Simulation summary

Q: What does r2SCAN+rVV10 give for AlAs(110) deposited on CdSiAs2(110), coincidence cell 3?
A: The interfacial separation energy per unit area is 0.88 J/m2, the min. cross-interface atomic distance is 2.41 Å and the interface dipole is 0.11 eV.

Q: What does r2SCAN+rVV10 give for Co2MnGa(110) deposited on ScRh3(110)?
A: The work of separation (WoS) is 4.41 J/m2, the smallest cross-interface atomic separation is 2.50 Å and the ΔΦ (film relative to the substrate) is 0.42 eV.

Task: estimate the r2SCAN+rVV10 result for LaCuOS(102) deposited on PbZrO3(100).
Answer: work of separation (WoS) 1.35 J/m2, smallest cross-interface atomic separation 2.11 Å and interface dipole -0.02 eV

Q: What does r2SCAN+rVV10 give for NiSi2(110) deposited on LuNbO4(010)?
A: The smallest cross-interface atomic separation is 1.87 Å and the interface dipole is 0.67 eV.

Q: What does r2SCAN meta-GGA give for HfIr3 on CdZnTe2(001)?
A: The interfacial energy σ is 0.89 J/m2.

Task: estimate the HSE06 hybrid DFT result for Se in place of P at the interface of Au(001) on InP(001) (1.43×10¹⁴ per cm²) (remark: a lone dopant may differ; an idealized interface; the same calculation in r2SCAN failed its lab check on Si and Ge).
Answer: n-type SBH 0.13 eV and hole Schottky barrier height 1.22 eV

Task: estimate the r2SCAN+rVV10 result for ε-GaSe(0001) deposited on K3As(0001).
Answer: work of separation (WoS) 0.30 J/m2, smallest cross-interface atomic separation 3.36 Å and interface dipole 1.84 eV

Q: What does r2SCAN with HSE06 band edges give for the HfMo2/GaP(001) contact (remark: this method failed its lab check)?
A: The Schottky barrier Φn is 1.09 eV and the Schottky barrier Φp is 1.14 eV.

Q: What does HSE06 hybrid DFT give for Be in place of Ga at the interface of Pt(001) on GaN(0001) (1.42×10¹⁴ per cm²) (remark: a coarse k-mesh; a lone dopant may differ; an idealized interface; the same calculation in r2SCAN failed its lab check on Si and Ge)?
A: The electron Schottky barrier height shift, doped minus undoped is 0.07 eV.

Q: What does r2SCAN+rVV10 with HSE06 band edges give for a film of TiAl(101) on cubic ZrO2(111) (remark: this method failed a lab check: a barrier's change between two metals on one substrate)?
A: The Schottky barrier Φn is 0.76 eV and the Schottky barrier Φp is 4.24 eV.

Q: What does r2SCAN+rVV10 give for a film of Al(001) on olivine-structured BeAl2O4(101) (remark: this method failed a lab check: a work of adhesion's change between two substrates)?
A: The interfacial cleavage energy is 1.22 J/m2, the adhesion work (no more than twice the surface energy of the metal) is 1.22 J/m2 and the wetting angle is 89 °.

Q: What does r2SCAN+rVV10 give for 1L-WSe2 in contact with W(110)?
A: The unrelaxed work of separation W_sep is 1.206 J/m2, the interlayer spacing at the contact is 2.559 Å, the contact work function is 4.955 eV and the vacuum level (VL) shift due to the added sheet is -0.779 eV.

Task: estimate the r2SCAN+rVV10 with HSE06 band edges result for InSb(110) covered by Cu2SiSe3(010).
Answer: VBO (film − the substrate) -0.46 eV and CBO (film − the substrate) 0.87 eV

Task: estimate the r2SCAN+rVV10 result for monolayer phosphorene on Ir(100) (remark: the sheet didn't stay whole).
Answer: unrelaxed work of separation W_sep 5.774 J/m2, interlayer spacing at the contact 1.592 Å, contact work function 5.733 eV and vacuum level (VL) shift due to the added sheet -1.794 eV

Task: estimate the r2SCAN+rVV10 result for TaAs2(20-1) deposited on hexagonal CuAlO2(10-10) (remark: this method failed a lab check: work of separation).
Answer: work of separation (WoS) 0.66 J/m2

Task: estimate the dielectric-dependent PBE0 result for Hf0.7B0.3O1.85 on 1L-WSe2 (remark: a learned potential made the glass; this method failed its lab check).
Answer: theoretical insulator bandgap Eg 6.815 eV

Task: estimate the r2SCAN+rVV10 result for MoSi2(101) deposited on MgPSe3(0001).
Answer: smallest cross-interface atomic separation 2.36 Å and interface dipole 0.47 eV

Q: What does r2SCAN+rVV10 with HSE06 band edges give for a film of Sr(111) on β-YF3-structured YF3(010)?
A: The Schottky barrier Φn is 2.11 eV.

Task: estimate the r2SCAN+rVV10 with HSE06 band edges result for a film of Pt2B(0001) on Cu2HgGeS4(110) (remark: this method failed a lab check: a barrier's change between two metals on one substrate).
Answer: Schottky barrier Φn 0.63 eV and Schottky barrier Φp 0.45 eV

Q: What does r2SCAN+rVV10 with HSE06 band edges give for a film of TiN(001) on orthorhombic perovskite-structured LaInO3(001)?
A: The Schottky barrier Φn is 0.73 eV.

Task: estimate the r2SCAN+rVV10 result for a film of Ru(0001) on rhombohedral trifluoride-structured AlF3(11−20) (remark: this method failed a lab check: a work of adhesion's change between two substrates).
Answer: interfacial cleavage energy 0.44 J/m2, adhesion work (no more than twice the surface energy of the metal) 0.44 J/m2 and wetting angle 150 °

Task: estimate the r2SCAN with HSE06 band edges result for ZrNi2Ga on Ge(110) (remark: this method failed its lab check).
Answer: Schottky barrier Φn 0.51 eV and Schottky barrier Φp 0.14 eV

Task: estimate the r2SCAN meta-GGA result for the TcTi/Al2O3 interface (remark: a learned potential made the glass).
Answer: work function Φ of the detached electrode 3.705 eV and unrelaxed work of separation 3.176 J/m2

Task: estimate the r2SCAN meta-GGA result for the crystalline HfZrN2/HfO2 interface, with 7 interfacial O atoms per nm² (remark: a learned potential made the glass).
Answer: work function Φ of the detached electrode 5.329 eV

Q: What does r2SCAN+rVV10 give for Fm-3m MgO(100) on P42/nmc ZrO2(001)?
A: The work of separation (WoS) is 0.56 J/m2, the smallest cross-interface atomic separation is 2.12 Å and the interface dipole is -0.71 eV.

Q: What does r2SCAN+rVV10 with HSE06 band edges give for R-3m Bi(01-12) on Pa-3 MgTe2(110) (remark: this method failed a lab check: a barrier's change between two metals on one substrate)?
A: The Schottky barrier Φn is 1.03 eV and the Schottky barrier Φp is 0.71 eV.

Q: What does r2SCAN+rVV10 with HSE06 band edges give for Dy2O3(110) covered by GeAsSe(001) (remark: 4f levels left out)?
A: The VBO (film − the substrate) is 0.85 eV and the CBO (film − the substrate) is -2.36 eV.

Task: estimate the r2SCAN+rVV10 result for OsAl2(001) deposited on BiF3(010).
Answer: work of separation (WoS) 2.22 J/m2, smallest cross-interface atomic separation 1.75 Å and interface dipole -0.47 eV

Task: estimate the r2SCAN+rVV10 with HSE06 band edges result for ZnSnP2(110) covered by CuAlSe2(110) (remark: not checked against measurements).
Answer: VBO (film − the substrate) -0.33 eV and CBO (film − the substrate) 0.26 eV

Task: estimate the r2SCAN+rVV10 result for MoB2(10-14) deposited on Zr3GeO8(101) (remark: this method failed a lab check: work of separation).
Answer: work of separation (WoS) 1.62 J/m2

Q: What does r2SCAN+rVV10 with HSE06 band edges give for P-6m2 WN(0001) on P63/mmc InGaO3(0001) (remark: this method failed a lab check: a barrier's change between two metals on one substrate)?
A: The Schottky barrier Φn is 0.17 eV and the Schottky barrier Φp is 3.13 eV.

Task: estimate the r2SCAN+rVV10 result for R-3m PtCoO2(0001) on Fm-3m Al(111).
Answer: work of separation (WoS) 7.04 J/m2, smallest cross-interface atomic separation 2.50 Å and ΔΦ (film relative to the substrate) 1.18 eV